formula & method & remark & work of separation [J/m²] \\
\hline
Fm-3m Pb(100) on C2/c CaGa4O7(110) & r²SCAN+rVV10 & this method failed a lab check: work of separation & 0.984 \\